{"formula": "Si_Zn-H complex near the a-HfO2/a-InGaZn4O7 interface", "case": "z = 2.3 Å into amorphous InGaZn4O7, with z = 0 at interface 1", "xc": "DFT-HSE06", "remark": "one site in one model; not checked against measurements", "binding energy (positive if bound) relative to interstitial H 5.8 Å into the amorphous InGaZn4O7 (Fermi level at the VBM of amorphous InGaZn4O7) [eV]": 0.04, "binding energy (positive if bound) relative to interstitial H 5.8 Å into the amorphous InGaZn4O7 (Fermi level at mid-gap of amorphous InGaZn4O7) [eV]": 0.04, "binding energy (positive if bound) relative to interstitial H 5.8 Å into the amorphous InGaZn4O7 (Fermi level at the CBM of amorphous InGaZn4O7) [eV]": 0.04}